Calculated properties

| Compound | Symmetry | Case | Theory | Result |
|---|---|---|---|---|
| Al2 Nb3 | P4/mbm, No. 127 | - | DFT (PBEsol) | average DOS within approximately ±0.2 eV of the Fermi level 0.403 states/eV per atom; G_H 101.7 GPa; Hill-averaged Young's modulus 253.5 GPa; elastic constant C11 283.1 GPa; elastic constant C12 116.5 GPa; elastic constant C13 110.0 GPa |
| Cd1 O2 Rb2 (001) surface | Pbcn, No. 60 | 9.4 Å slab | PET-OMat-S (machine-learned potential) | surface energy 0.30 J/m2 |
| Al7 As6 Sb1 | R3m, No. 160 | H_i^{×}, 42 atoms per supercell, pure elements as reference | MACE-MPA-0 (machine-learned potential) | formation enthalpy 1.06 eV |
| L12 TiRh3 | - | W_Ti, site fraction 1/8 | hybrid DFT (HSE06) | energy of substitution 1.21 eV |